Computed values

Mn3Ni7 [C2/m, #12] was studied in MACE-MPA-0 (machine-learned potential) (remark: not the ground state; without LO-TO splitting), where its highest zone-center phonon frequency equals 249 cm-1.
SrPtSn [P2_13, #198] was studied in r2SCAN+rVV10, where its reflectance at 589 nm equals 52.38 %, its refractive index at 589 nm equals 2.688, its extinction coefficient at 589 nm equals 2.996, its refractive index at 193 nm equals 1.288 and its extinction coefficient at 193 nm equals 1.503.